First-principles data

CsInSe2 in C2/c / DFT-HSE06 / mean electron mass: 0.28 m_e
rhombohedral ordered ZnS0.6Se0.4 in R3m, uniaxial [0001] strain of -0.75% / DFT-PBEsol / mean electron mass: 0.14 m_e
triclinic C14H8Hg2I4S6 in P-1, biaxial ε∥ = +0.75%, (001) plane / rVV10 / mean electron mass: 1.98 m_e
InAl3AsSb3 in P3m1 / DFT-PBEsol (remark: doubtful: the gap is so narrow that the bands may be inverted) / mean electron mass: 0.05 m_e